DFT results

PBEsol ΔSCF on r²SCAN+rVV10 geometries run on a-Si3N4 whose surface holds 4.3 F and 4.3 NH per nm², surface N atom (bonded to H and Si, and to O of the adsorbate; 0.4 Å below the adsorbate-free surface's top heavy atom) beside reacted O3 (split into O (on N) and O2 (on Si)), coverage 0.86 per nm² (remark: its lab check passed, but had no case like this; one small patch, and a learned potential made the glass; the surface is metastable, as it has a lower form; other products may be lower) finished: EB(N 1s) (adsorbate-free surface E_vac = 0, calibrated to one experimental line) = 405.48 eV, N 1s core-level shift with respect to the substrate line = 2.55 eV
HSE06 ΔSCF on r²SCAN+rVV10 geometries run on silanol-terminated SiO2 (α-cristobalite, (101) face) with 4.9 single ≡Si–OH sites per nm², N atom (in C4H13N2OSi; bonded to 2 C and Si; one of 2 alike) of the adsorbed product of the step O-SiH(NMe2)2* + H2O2 → O-Si(NMe2)2(OH)* + H2O (earlier: SiH(NMe2)3 binds at O-H and loses NMe2 as HNMe2), coverage 0.61 per nm² (remark: its lab check passed, but had no case like this; the product may have lower forms) finished: EB(N 1s) (adsorbate-free surface E_vac = 0, calibrated to one experimental line) = 404.33 eV
HSE06 ΔSCF on r²SCAN+rVV10 geometries run on fluorinated monoclinic HfO2(-111), with 18.3 F per nm², N atom (bonded to 2 C and Sn; one of 2 alike) of intact adsorbed Sn(NMe2)4, coverage 0.76 per nm² (remark: its lab check passed, but had no case like this; the surface is metastable, as it has a lower form; a bond of the surface opens) finished: EB(N 1s) (adsorbate-free surface E_vac = 0, calibrated to one experimental line) = 405.73 eV
r²SCAN ΔSCF on r²SCAN+rVV10 geometries run on TiN(111) with a complete NH monolayer at the would-be N positions, N atom (in F2HN, which has no bond to the surface; bonded to H and 2 F; donating an H bond to N) of reacted NF3 (split into F2HN (with H from the slab, with no bond to the surface) and F (on Ti)), coverage 1.08 per nm² (remark: its lab check passed, but had no case like this; an idealized termination; other products may be lower; a charge-transfer final state, so the main line may lie higher) finished: N 1s BE (vs. EF, one-point calibration to experiment) = 402.53 eV, N 1s core-level shift with respect to the substrate line = 5.31 eV, N 1s final-state shift vs. the substrate line = 1.08 eV